First-principles data

We ran r²SCAN on tetragonal Sc5Mg2Pt2Ag (P4/mbm, no. 127) and found that its electric field gradient (EFG) Vzz at platinum nuclei is 23.7 ×10²¹ V/m² and its Pt quadrupolar asymmetry parameter ηQ is 0.92.